AlInCdO4 [#160] (under biaxial strain of +0.8% in the (11-20) plane) was studied in revPBE+D3 (remark: doubtful), where its hole effective mass (harmonic mean over directions) equals 2.825 m0. Within PW91, GeSi2 [P3m1] (+2% uniaxial strain along [0001], other dimensions held) is found to have a hole effective mass (harmonic mean over directions) of 0.153 m0, an elastic strain energy of 4.467 meV atom⁻¹ and an applied uniaxial stress (σ > 0 for tension) of 3.310 GPa. Within DFT-PBE, α-PbO2-type SnO2 [Pbcn] (remark: doubtful) is found to have a hole effective mass (harmonic mean over directions) of 2.324 m0. Within DFT-PBEsol, ordered In1.5Al0.5O3 [#146] (under biaxial strain of -0.8% in the (0001) plane) (remark: doubtful) is found to have a hole effective mass (harmonic mean over directions) of 2.675 m0. Within LAK, CaH12O6Br2 [#150] (-1% uniaxial strain parallel to [0001]) (remark: doubtful) is found to have a hole effective mass (harmonic mean over directions) of 1.288 m0. Bi2SbTe3 [#156] (under biaxial strain of -1% in the (0001) plane) was studied in PBE+D3(BJ) (remark: doubtful: the gap is so narrow that the bands may be inverted), where its hole effective mass (harmonic mean over directions) equals 0.058 m0. TaAlC2 [#186] was studied in DFT (LDA), where its hole effective mass (harmonic mean over directions) equals 0.695 m0. Within DFT-PBE, ScLaO3 [#156] is found to have a hole effective mass (harmonic mean over directions) of 1.979 m0.